Within r²SCAN, an O atom (bonded to 4 Ga; 3.76 Å from the defect) at an O vacancy (charge 0; the missing O was bonded to 3 Ga; nearest metals Ga at 1.4 Å, Ga at 1.7 Å, Ga at 2.8 Å, Ga at 3.1 Å and Ga at 3.3 Å) in amorphous indium-gallium oxide (1:5 In:Ga) (remark: such values missed their lab check; a learned potential made the glass; includes a lasting rearrangement of the glass) is found to have a ¹⁷O C_Q of -2.16 MHz and a quadrupole asymmetry parameter η of 0.71.
An O atom (bonded to 1 In and 2 Ga at 1.83 to 2.27 Å) in amorphous In-Ga-Zn oxide (In:Ga:Zn = 3:2:1) (defect-free, quenched sample 4) was studied in HSE06 on r2SCAN geometries (remark: such values missed their lab check; a learned potential made the glass), where its ¹⁷O C_Q equals -5.80 MHz.